| Crystal | Space group | Method | Result |
|---|---|---|---|
| Ti4VRu5 | P4/mmm, No. 123 | r²SCAN | elastic constant (C11) 433 GPa; elastic constant (C12) 115 GPa; elastic constant (C13) 140 GPa; elastic constant (C33) 442 GPa; elastic constant (C44) 96.6 GPa; elastic constant (C66) 94.7 GPa |
| Cs2AgH3 | C2/c, No. 15 | r²SCAN | elastic constant (C44) 3.6 GPa; elastic constant (C55) 5.3 GPa; elastic constant (C66) 5.4 GPa; elastic constant (C15) -2.6 GPa; elastic constant (C25) 0.8 GPa; elastic constant (C35) 2.7 GPa |
| Mg6AgAl2 | P-62m, No. 189 | r²SCAN | elastic constant (C11) 99.6 GPa; elastic constant (C12) 36.1 GPa; elastic constant (C13) 36.4 GPa; elastic constant (C33) 65.8 GPa; elastic constant (C44) 21.5 GPa |
| Na3Cd2SbO6 | C2/m | r²SCAN | elastic constant (C44) 33.1 GPa; elastic constant (C55) 40.8 GPa; elastic constant (C66) 59.7 GPa; elastic constant (C15) 9.5 GPa; elastic constant (C25) -5.9 GPa; elastic constant (C35) -0.4 GPa |
| BaMgB2O5 | C2 | r²SCAN | elastic constant (C46) 0.7 GPa |
| CaRh2Sn2 | I4/mmm, No. 139 | r²SCAN | elastic constant (C11) 130 GPa; elastic constant (C12) 76.1 GPa; elastic constant (C13) 67.8 GPa; elastic constant (C33) 142 GPa; elastic constant (C44) 31.2 GPa; elastic constant (C66) 52.5 GPa |
| Ti4FeZn | P4/mmm, No. 123 | r²SCAN | elastic constant (C11) 258 GPa; elastic constant (C12) 68.2 GPa; elastic constant (C13) 107 GPa; elastic constant (C33) 174 GPa; elastic constant (C44) 86.9 GPa; elastic constant (C66) 46.9 GPa |
| Tb3Si2O6Cl5 | C2/m, No. 12 | r²SCAN | elastic constant (C46) 1.1 GPa |
| CaNbO4 | P-1 | r²SCAN | elastic constant (C44) 37.0 GPa; elastic constant (C55) 35.1 GPa; elastic constant (C66) 51.0 GPa; elastic constant (C14) 0.6 GPa; elastic constant (C15) 14.5 GPa; elastic constant (C16) -15.7 GPa |
| Cu3CoF8 | P1, No. 1 | r2SCAN+U | elastic constant (C45) -1.1 GPa; elastic constant (C46) 2.4 GPa; elastic constant (C56) 2.1 GPa |
| La2Au4GeBi | P-3m1, No. 164 | r²SCAN | elastic constant (C11) 110 GPa; elastic constant (C12) 89.3 GPa; elastic constant (C13) 64.2 GPa; elastic constant (C33) 95.2 GPa; elastic constant (C44) 21.3 GPa; elastic constant (C14) -0.5 GPa |
| LaNiSn3 | I4mm | r²SCAN | elastic constant (C11) 116 GPa; elastic constant (C12) 60.4 GPa; elastic constant (C13) 50.9 GPa; elastic constant (C33) 117 GPa; elastic constant (C44) 17.5 GPa; elastic constant (C66) 38.9 GPa |